In1 O4 Sb1 [P2/c] by DFT-r2SCAN => volume 12.1 Å3/atom
rhombohedral LaGaO3 by r²SCAN, with faces that a learned potential relaxed and DFT didn't => formation energy of a 5 nm nanoparticle from MLIP-relaxed slabs (no DFT relaxation) -2.828 eV atom⁻¹
In2 O40 Sn19 Sr19 [P1] by HSE06+D3 => volume 18.9 Å3/atom
NaHf2TaN4 [P63/mmc] by DFT-r2SCAN => formation energy per atom -1.55 eV atom⁻¹
Sr4Sm4Ga3AlO16 [P1] by r²SCAN, over all directions => electron band mass 0.45 m_0
F7 Sb1 Sr1 [P-1] by DFT-HSE06 => calculated smallest direct gap 6.25 eV
Bi1 Ca2 O6 V1 [Cmc21] by DFT-HSE06 => calculated band gap 4.37 eV
Sb2 Sn5 Te2 [P-3m1] by r²SCAN+rVV10 => D_calc 6.64 g/cm^3, formation energy ΔE_cp relative to the most competing phases 14 meV/atom, atomisation energy per atom 3.19 eV atom⁻¹, density of states at the Fermi level 0.16 per eV per atom
Mn1 O8 Sn3(111) surface [P21/c] by r²SCAN+rVV10 => specific surface energy 1.42 J m-2
In1 Mo3 O6 [P6322] by DFT-r2SCAN => D_calc 5.56 g/cm^3, formation energy ΔE_cp relative to the most competing phases 131 meV/atom, atomisation energy per atom 5.40 eV atom⁻¹, density of states at the Fermi level 0.39 per eV per atom
As2 Mo2 Ta2 V2 W1 [I4/mmm] by r²SCAN+rVV10 => total magnetic moment per atom 0.00 μB/atom
C1 O1 Tc3 [P-3m1] by DFT-r2SCAN => D_calc 9.17 g/cm^3, formation energy ΔE_cp relative to the most competing phases 20 meV/atom, atomisation energy per atom 6.38 eV atom⁻¹, density of states at the Fermi level 0.19 per eV per atom